Calculated properties

We ran r2SCAN+U on Na2CeUCl8 [P2/m] and found that its local magnetic moment on Ce is 0.99 μ_B and its local magnetic moment on U is 2.69 μ_B. When C17H16O3 [P21] is calculated with r2SCAN+rVV10, the dNN(C–H) is 1.08 angstrom, the dNN(C–O) is 1.24 angstrom and the minimum C–C interatomic distance is 1.35 angstrom. We ran r²SCAN on Hf2AgGa3 [Cm] (remark: metallic, and in good metals electrons carry most of the heat) and found that its Pugh ratio (K/G) is 2.43, its longitudinal sound velocity is 4.27 km/s, its transverse sound velocity is 2.20 km/s, its mean sound velocity vm is 2.46 km/s, its ΘD is 283 K and its amorphous limit of the lattice thermal conductivity is 0.72 W/m-K. When KNa2BaFeTi3Si4O18 [P1] is calculated with r2SCAN+U, the density-of-states mass of conduction electrons is 27 m_e, the CB effective density of states at room temperature is 3.6e+21 cm^-3, the ΔE to next CB (same spin) is 0.02 eV, the effective hole mass is 15 m_e, the hole density-of-states effective mass is 11 m_e and the valence-band effective DOS at room temperature is 8.8e+20 cm^-3. When C4H2N2O4 [P212121] is calculated with r2SCAN+rVV10, the formation enthalpy is -0.64 eV per atom. When Ti3Rh4Sn [Pmma] is calculated with r²SCAN, the Fermi-level density of states g(EF) in the presence of SOC is 0.67 per eV per atom. We ran r2SCAN+U+rVV10 on NaTi2I6 [C2] and found that its calculated smallest direct gap is 0.61 eV and its calculated band gap in the presence of spin-orbit coupling is 0.48 eV. We ran r²SCAN on Rb2Si2O5 [C2/c] and found that its energy separation between the two highest valence bands is 0.00 eV. We ran r2SCAN+U on Cu2CoMn3(PO4)6 [P1] and found that its local magnetic moment on Co is -3.03 μ_B. When Ce6PaO12 [R-3] is calculated with r2SCAN+U, the calculated E_gap is 0.00 eV. We ran r²SCAN on HoCo4B4 [P42/nmc] and found that its second-order elastic constant C11 is 443 GPa, its second-order elastic constant C12 is 157 GPa, its second-order elastic constant C13 is 116 GPa, its second-order elastic constant C33 is 488 GPa, its second-order elastic constant C44 is 74.1 GPa and its second-order elastic constant C66 is 155 GPa. When CuRuO3F [P-1] is calculated with r²SCAN, the Curie–Weiss θ is -303 K. When NbW4Ir5 [P4/mmm] is calculated with r²SCAN, the plasma energy ħω_p is 6.95 eV, the Fermi-surface rms average of vF is 7.54 ×10⁵ m/s, the bulk resistivity × electron mean free path is 8.04 ×10⁻¹⁶ Ω m², the ωp,min is 5.36 eV, the plasma frequency along the direction where it is highest is 7.62 eV and the best-axis ρλ is 6.58 ×10⁻¹⁶ Ω m². We ran r2SCAN+rVV10 on Tl5I2Cl3 [C2/m] and found that its m*h (14° off [101]) is 0.46 m_e, its m*h (11° off [10−1]) is 0.73 m_e and its b-axis hole effective mass is 1.2 m_e. We ran r2SCAN+rVV10 on Tl2HgSiTe4 [I-42m] and found that its formation enthalpy is -0.26 eV per atom. We ran r²SCAN on BaSrAu2 [Amm2] and found that its Fermi-level density of states g(EF) in the presence of SOC is 0.67 per eV per atom. When BaPd4Ge4 [I4/m] is calculated with r²SCAN, the reflectivity at 450 nm is 50 %, the reflectivity at 550 nm is 59 %, the reflectivity at 633 nm is 63 % and the reflectivity at 650 nm is 63 %. We ran r²SCAN on Ga3Bi [Pm-3m] and found that its unscreened Drude plasma frequency ħω_p is 9.21 eV, its ħω of the lowest plasmon is 13.36 eV, its plasmonic figure of merit −ε′/ε″ at 633 nm is 2.2, its solar absorptance αs (opaque) is 14 %, its visible light transmittance of a 10 nm film is 14 % and its absorptive part ε2 of the interband dielectric function averaged from 800 to 2500 nm is 73. When Co5GaAl2B2 [P4/mbm] is calculated with r²SCAN, the calculated E_gap is 0.00 eV. When Zr3RuCu2 [P-3m1] is calculated with r²SCAN, the plasma energy ħω_p is 4.03 eV, the Fermi-surface rms average of vF is 3.82 ×10⁵ m/s, the bulk resistivity × electron mean free path is 12.5 ×10⁻¹⁶ Ω m², the ωp,min is 3.88 eV, the plasma frequency along the direction where it is highest is 4.32 eV and the best-axis ρλ is 10.4 ×10⁻¹⁶ Ω m². We ran r²SCAN on Na3Mg2SbS6 [C2/m] and found that its second-order elastic constant C44 is 29.2 GPa, its second-order elastic constant C55 is 30.8 GPa, its second-order elastic constant C66 is 37.9 GPa, its second-order elastic constant C15 is -3.9 GPa, its second-order elastic constant C25 is 4.3 GPa and its second-order elastic constant C35 is 0.0 GPa. We ran HSE06 on Ba3Ca(CN2)N2 [Pnma] and found that its calculated E_gap is 2.29 eV. We ran r²SCAN on LaCu2Zn3 [P6/mmm] and found that its 5d orbital population per La atom (occupied states) is 3.0, its DOS-weighted average of E − EF over occupied La 5d states is -2.09 eV, its 4f orbital population per La atom (occupied states) is 0.2, its DOS-weighted average of E − EF over occupied La 4f states is -1.93 eV, its 3d orbital population per Cu atom (occupied states) is 9.8 and its DOS-weighted average of E − EF over occupied Cu 3d states is -3.17 eV. When MgAuGa [F-43m] is calculated with r²SCAN, the CIE L* is 93, the CIELAB red-green coordinate a* is -6, the yellowness (b*) is 17 and the CIE 1976 a,b chroma is 18.